Computed values

formula & symmetry & method & result \\
\hline
orthorhombic InMgCa$_{2}$ & #63 & DFT-r2SCAN & single-crystal elastic constant C44 32.8 GPa; single-crystal elastic constant C55 13.4 GPa; single-crystal elastic constant C66 18.9 GPa \\
tetragonal Zn$_{12}$Gd & #139 & DFT-r2SCAN & single-crystal elastic constant C11 202 GPa; single-crystal elastic constant C12 34.6 GPa; single-crystal elastic constant C13 56.6 GPa; single-crystal elastic constant C33 152 GPa; single-crystal elastic constant C44 64.6 GPa; single-crystal elastic constant C66 53.4 GPa \\
Sr11Sb10 & I4/mmm & r²SCAN+rVV10 & plasma energy ħω_p 1.29 eV; rms Fermi velocity ⟨v_F²⟩^(1/2) 2.80 ×10⁵ m/s; ρ$_{0λ}$ product 100 ×10⁻¹⁶ Ω m²; minimum plasma frequency 1.26 eV; highest plasma frequency ω$_{p}$ in any direction 1.35 eV; best-axis ρλ 93.8 ×10⁻¹⁶ Ω m² \\
monoclinic TiSrBaSe$_{4}$ & #11 & r²SCAN + spin-orbit coupling & VB spin splitting 0.00 meV; valence-band spin-splitting constant 0.00 eV Å; energy separation of the spin-split conduction bands 0.00 meV; conduction-band spin-splitting coefficient α 0.00 eV Å \\